Compound & System & Theory & Remark & Harmonic wavenumber [cm-1] \\
\hline
(101) surface of α-cristobalite SiO$_{2}$ with 4.9 Q³ silanols/nm² & band of the Hf-O stretch of O bonded to Ga and Hf (mixed with the Ga-O stretch of O bonded to Ga and Hf; one mode per cell) at the reacting site after the step Ga-O-H* + HfCl4 → Ga-O-HfCl3* + HCl (earlier: GaMe3 binds at O-H and loses Me as CH4, then H2O replaces the grafted group's Me with OH, releasing CH4 (twice)), 1.6 nm² supercell & rev-vdW-DF2 & such values missed their lab check in r2SCAN+rVV10; the product may have lower forms & 900 \\